Compound & Symmetry & Theory & Mass density [g/cm^3] & Mean NN distance [Å] & a [Å] & Unit-cell parameter b [Å] & Length of lattice vector c [Å] & Average of the 3 shortest interatomic distances from the V site [Å] \\
\hline
VTa2CN2 & Amm2 & PBEsol & 11.50 & 1.995 & 2.879 & 8.962 & 5.068 & 1.918 \\